Within PBEsol ΔSCF on r2SCAN+rVV10 geometries, a surface Mo atom (bonded to 10 Mo, and to Ru of the adsorbate; level with the adsorbate-free surface's top heavy atom; one of 2 alike) beside intact adsorbed Ru(EtCp)2 on bare Mo(110) (coverage 0.89 per nm²) (remark: its lab check passed, but had no case like this; partly dissociated, with a bond stretched by over 18%) is found to have a binding energy of the Mo 3d5/2 photoemission line (zero at the Fermi level, calibrated using one measured line) of 227.66 eV and a binding energy offset of the molybdenum 3d5/2 photoemission peak from the substrate's own peak of -0.24 eV.